First-principles data

P substituting for Rh at the Σ3 (111)[1-10] symmetric tilt grain boundary in RhAl with the CsCl structure, substitutional at the most open Rh site, one solute per 0.61 nm² / r2SCAN (remark: not checked against measurements; the solute relaxes over 1 Å off that site) / bulk-to-segregation-site energy difference for the solute, substitutional in bulk RhAl as reference (negative = exothermic segregation): -1.52 eV